{"compound": "second intermediate in the aqueous cleavage of the Si-N bond of Si(NH2)(OH)2-N(SiH3)2 (a cluster model of silicon nitride) by water", "system": "3 further explicit waters, in pure water, associative path; at this point: adduct", "method": "B3LYP-D4/C-PCM", "Si–N distance to the leaving group [Å]": 2.025}